Crystal; Space group; Functional; Result
RuRh₂Zn; P4/mmm; DFT (r2SCAN); "Ru 4d orbital occupancy per atom 7.1; band center ε_4d − EF of occupied Ru states -3.24 eV; Rh 4d orbital occupancy per atom 8.3; band center ε_4d − EF of occupied Rh states -2.91 eV; Zn 3d orbital occupancy per atom 10; band center ε_3d − EF of occupied Zn states -7.30 eV"
MgAu₂Zn; P4/mmm; DFT (r2SCAN); formation energy per atom -0.41 eV/atom
La6AsP4; Cmcm; r2SCAN+rVV10; "La 5d orbital occupancy per atom 2.0; La 4f orbital occupancy per atom 0.1; band center ε_4f − EF of occupied La states -2.12 eV; As 4s orbital occupancy per atom 1.6; band center ε_4s − EF of occupied As states -10.57 eV; As 4p orbital occupancy per atom 3.9"
GaTi₄N₂S; P6̄m2; DFT (r2SCAN); "N_4s(EF) of Ga in states/(eV·Ga atom) 0.022; N_4p(EF) of Ga in states/(eV·Ga atom) 0.21; N_3d(EF) of Ti in states/(eV·Ti atom) 0.90; N_2p(EF) of N in states/(eV·N atom) 0.055; N_3p(EF) of S in states/(eV·S atom) 0.052"
CuCrF₆; R3̄; r2SCAN+U; "elastic tensor component C11 104 GPa; elastic tensor component C12 0.0 GPa; elastic tensor component C13 49.3 GPa; elastic tensor component C33 148 GPa; elastic tensor component C44 75.1 GPa; elastic tensor component C14 -31.8 GPa"
ScCrRh₄Ga₂; P4/mmm; DFT (r2SCAN); "distance between the nearest chromium and rhodium atoms 2.61 Å; distance between the nearest rhodium and gallium atoms 2.61 Å; distance between the nearest scandium and rhodium atoms 2.68 Å"
Nb₂Au₃; I4/mmm; DFT (r2SCAN); "spectral width of the hyperbolic regime 0.00 eV; average interband ε₂ between 800 and 2500 nm 39"
Cs₂RbSnSb₂; Ibam; hybrid DFT (HSE06); theoretical band gap 0.00 eV